Calculated properties

At the r²SCAN+rVV10 level, one NO molecule in Si44N62H26 model of a-SiN:H with 20% hydrogen content (at one cell's bottleneck, in a ring of 8 Si and 8 N atoms, centred 1.18 Å from the nearest atom of the undisturbed glass, closest contact N to N 1.94 Å, at the transition state) (remark: the glass is a bond-switching model; the search can miss sites where the gas takes an electron or reacts; for the intact gas, which may also react with the glass; the gas is partly an ion, which semilocal DFT favours) shows a highest harmonic eigenfrequency of the guest with the glass immobilised of 1670 cm-1, a rigid-host harmonic frequency ω of guest mode 2 (in descending order of frequency) of 490 cm-1, a 3rd highest harmonic eigenfrequency of the guest with the glass immobilised of 300 cm-1, a 4th highest harmonic frequency of the guest (host atoms fixed) of 270 cm-1 and a 5th highest harmonic frequency of the guest (host atoms fixed) of 240 cm-1.
At the r²SCAN+rVV10 level, one Kr atom in AlN with an amorphous structure (static structure, most stable location in one simulation box, center-to-nearest-atom distance in undisturbed glass: 2.5 Å, shortest contact: Kr···Al 2.61 Å) (remark: a learned potential made the glass) shows a highest harmonic eigenfrequency of the guest with the glass immobilised of 200 cm-1, a rigid-host harmonic frequency ω of guest mode 2 (in descending order of frequency) of 160 cm-1 and a 3rd highest harmonic eigenfrequency of the guest with the glass immobilised of 130 cm-1.
At the r²SCAN+rVV10 level, one Ne atom in amorphous BN with sp² bonding (static structure, most stable location in one simulation box, center-to-nearest-atom distance in undisturbed glass: 2.9 Å, shortest contact: Ne···B 2.93 Å) (remark: the glass is a bond-switching model; bonds of the glass change; counted from a lower form of the glass) shows a highest harmonic eigenfrequency of the guest with the glass immobilised of 110 cm-1, a rigid-host harmonic frequency ω of guest mode 2 (in descending order of frequency) of 80 cm-1 and a 3rd highest harmonic eigenfrequency of the guest with the glass immobilised of 50 cm-1.
According to r²SCAN+rVV10, one Kr atom in densified amorphous SiO2 network (transition-state structure in the ring of 9 Si and 9 O forming one cell's limiting constriction, whose centre lies 1.43 Å from the nearest atom of the undistorted network, shortest contact 2.59 Å from guest Kr to host O) (remark: the glass is a bond-switching model) has a highest harmonic eigenfrequency of the guest with the glass immobilised of 240 cm-1 and a rigid-host harmonic frequency ω of guest mode 2 (in descending order of frequency) of 130 cm-1.
At the r²SCAN+rVV10 level, one CO2 molecule in amorphous hydrogenated silicon carbonitride (a-SiCN:H) containing 21 at.% hydrogen (Si46N32C26H28 model) (static structure, most stable location in one simulation box, center-to-nearest-atom distance in undisturbed glass: 2.38 Å, shortest contact: O···H 2.24 Å) (remark: the glass is a bond-switching model; for the intact gas, which may also react with the glass) shows a highest harmonic eigenfrequency of the guest with the glass immobilised of 2400 cm-1, a rigid-host harmonic frequency ω of guest mode 2 (in descending order of frequency) of 1350 cm-1, a 3rd highest harmonic eigenfrequency of the guest with the glass immobilised of 620 cm-1, a 4th highest harmonic frequency of the guest (host atoms fixed) of 620 cm-1, a 5th highest harmonic frequency of the guest (host atoms fixed) of 150 cm-1 and a 6th highest harmonic frequency of the guest (host atoms fixed) of 130 cm-1.
At the r²SCAN+rVV10 level, one H2 molecule in amorphous SiBCN with 8 at.% H (Si28B24N54C8H10 model) (bottleneck in one amorphous cell, ringed by 5 Si, 2 B and 7 N atoms, centred 1.68 Å from the closest atom of the unperturbed matrix, shortest contact d(H–H) = 1.81 Å, at the TS) (remark: the glass is a bond-switching model; for the intact gas, which may also react with the glass) shows a highest harmonic eigenfrequency of the guest with the glass immobilised of 4420 cm-1, a rigid-host harmonic frequency ω of guest mode 2 (in descending order of frequency) of 700 cm-1, a 3rd highest harmonic eigenfrequency of the guest with the glass immobilised of 510 cm-1, a 4th highest harmonic frequency of the guest (host atoms fixed) of 430 cm-1 and a 5th highest harmonic frequency of the guest (host atoms fixed) of 300 cm-1.
According to r²SCAN+rVV10, one Xe atom in amorphous hydrogenated silicon carbonitride (a-SiCN:H) containing 39 at.% hydrogen (Si36N22C28H54 model) (static structure, most stable location in one simulation box, center-to-nearest-atom distance in undisturbed glass: 2.11 Å, shortest contact: Xe···H 2.76 Å) (remark: the glass is a bond-switching model) has a highest harmonic eigenfrequency of the guest with the glass immobilised of 100 cm-1, a rigid-host harmonic frequency ω of guest mode 2 (in descending order of frequency) of 60 cm-1 and a 3rd highest harmonic eigenfrequency of the guest with the glass immobilised of 40 cm-1.
At the r²SCAN+rVV10 level, one H2O molecule in Si-rich hydrogenated amorphous silicon nitride (a-SiN:H, 13 at.% H, Si52N56H16 supercell) (most stable site in a single supercell, center 1.98 Å from the nearest unperturbed host atom, shortest guest–host distance d(H–H) = 1.79 Å, static) (remark: the glass is a bond-switching model; for the intact gas, which may also react with the glass) shows a 7th highest harmonic frequency of the guest (host atoms fixed) of 290 cm-1, a 8th highest harmonic frequency of the guest (host atoms fixed) of 210 cm-1 and a 9th highest harmonic frequency of the guest (host atoms fixed) of 150 cm-1.
At the r²SCAN+rVV10 level, one N2 molecule in PSG with a 1:8 P:Si atomic ratio (modeled as Si32P4O74) (static structure, most stable location in one simulation box, center-to-nearest-atom distance in undisturbed glass: 2.99 Å, shortest contact: N···O 2.92 Å) (remark: the glass is a bond-switching model) shows a highest harmonic eigenfrequency of the guest with the glass immobilised of 2490 cm-1, a rigid-host harmonic frequency ω of guest mode 2 (in descending order of frequency) of 140 cm-1, a 3rd highest harmonic eigenfrequency of the guest with the glass immobilised of 100 cm-1, a 4th highest harmonic frequency of the guest (host atoms fixed) of 80 cm-1, a 5th highest harmonic frequency of the guest (host atoms fixed) of 50 cm-1 and a 6th highest harmonic frequency of the guest (host atoms fixed) of 40 cm-1.
At the r²SCAN+rVV10 level, one HCl molecule in amorphous organosilicate dielectric (SiCOH) with a CH2 bridge fraction of 0.25 (model composition Si32C16O48H32) (transition state for passage through the bottleneck of one cell (ring of 9 Si, 3 C and 6 O), centred 2.11 Å from the nearest atom of the undeformed glass, tightest contact H to O at 1.87 Å) (remark: the glass is a bond-switching model; the top is approximate, as no saddle converged) shows a highest harmonic eigenfrequency of the guest with the glass immobilised of 2680 cm-1, a rigid-host harmonic frequency ω of guest mode 2 (in descending order of frequency) of 600 cm-1, a 3rd highest harmonic eigenfrequency of the guest with the glass immobilised of 350 cm-1, a 4th highest harmonic frequency of the guest (host atoms fixed) of 200 cm-1 and a 5th highest harmonic frequency of the guest (host atoms fixed) of 110 cm-1.
At the r²SCAN+rVV10 level, one Ar atom in TiO2 with an amorphous structure (static structure, most stable location in one simulation box, center-to-nearest-atom distance in undisturbed glass: 2.5 Å, shortest contact: Ar···O 2.78 Å) (remark: a learned potential made the glass) shows a highest harmonic eigenfrequency of the guest with the glass immobilised of 180 cm-1, a rigid-host harmonic frequency ω of guest mode 2 (in descending order of frequency) of 160 cm-1 and a 3rd highest harmonic eigenfrequency of the guest with the glass immobilised of 60 cm-1.
At the r²SCAN+rVV10 level, one Ne atom in BPSG oxide with atomic ratios B/Si = 3/14 and P/Si = 2/14 (simulation cell Si28B6P4O75) (static structure, most stable location in one simulation box, center-to-nearest-atom distance in undisturbed glass: 2.86 Å, shortest contact: Ne···O 2.88 Å) (remark: the glass is a bond-switching model) shows a highest harmonic eigenfrequency of the guest with the glass immobilised of 90 cm-1, a rigid-host harmonic frequency ω of guest mode 2 (in descending order of frequency) of 60 cm-1 and a 3rd highest harmonic eigenfrequency of the guest with the glass immobilised of 40 cm-1.
At the r²SCAN+rVV10 level, one N2 molecule in Si30C10O55H30 supercell representing OSG (SiCOH) with 1 terminal methyl per 3 Si (static structure, most stable location in one simulation box, center-to-nearest-atom distance in undisturbed glass: 3.24 Å, shortest contact: N···H 2.99 Å) (remark: the glass is a bond-switching model) shows a highest harmonic eigenfrequency of the guest with the glass immobilised of 2500 cm-1, a rigid-host harmonic frequency ω of guest mode 2 (in descending order of frequency) of 90 cm-1, a 3rd highest harmonic eigenfrequency of the guest with the glass immobilised of 60 cm-1, a 4th highest harmonic frequency of the guest (host atoms fixed) of 40 cm-1 and a 5th highest harmonic frequency of the guest (host atoms fixed) of 30 cm-1.
According to r²SCAN+rVV10, one HF molecule in amorphous SiC:H dielectric whose H atomic fraction is 42% (represented by Si40C44H60) (at one cell's bottleneck, in a ring of 9 Si and 9 C atoms, centred 1.58 Å from the nearest atom of the undisturbed glass, closest contact H to H 1.51 Å, at the transition state) (remark: the glass is a bond-switching model) has a highest harmonic eigenfrequency of the guest with the glass immobilised of 3430 cm-1, a rigid-host harmonic frequency ω of guest mode 2 (in descending order of frequency) of 620 cm-1, a 3rd highest harmonic eigenfrequency of the guest with the glass immobilised of 590 cm-1, a 4th highest harmonic frequency of the guest (host atoms fixed) of 320 cm-1 and a 5th highest harmonic frequency of the guest (host atoms fixed) of 220 cm-1.
According to r²SCAN+rVV10, one H2O molecule in F-doped silicon oxide (SiOF) with 7 at.% F (amorphous Si36F8O68 model) (static structure, most stable location in one simulation box, center-to-nearest-atom distance in undisturbed glass: 2.63 Å, shortest contact: H···O 2.01 Å) (remark: the glass is a bond-switching model) has a highest harmonic eigenfrequency of the guest with the glass immobilised of 3830 cm-1, a rigid-host harmonic frequency ω of guest mode 2 (in descending order of frequency) of 3730 cm-1, a 3rd highest harmonic eigenfrequency of the guest with the glass immobilised of 1590 cm-1, a 4th highest harmonic frequency of the guest (host atoms fixed) of 410 cm-1, a 5th highest harmonic frequency of the guest (host atoms fixed) of 360 cm-1 and a 6th highest harmonic frequency of the guest (host atoms fixed) of 270 cm-1.
At the r²SCAN+rVV10 level, one CO molecule in amorphous Si4O5N2 (at one cell's lowest site, centred 2.86 Å from the nearest atom of the undisturbed glass, closest contact C to O 2.70 Å, at rest) (remark: a learned potential made the glass; for the intact gas, which may also react with the glass) shows a highest harmonic eigenfrequency of the guest with the glass immobilised of 2160 cm-1, a rigid-host harmonic frequency ω of guest mode 2 (in descending order of frequency) of 250 cm-1, a 3rd highest harmonic eigenfrequency of the guest with the glass immobilised of 160 cm-1, a 4th highest harmonic frequency of the guest (host atoms fixed) of 150 cm-1, a 5th highest harmonic frequency of the guest (host atoms fixed) of 110 cm-1 and a 6th highest harmonic frequency of the guest (host atoms fixed) of 70 cm-1.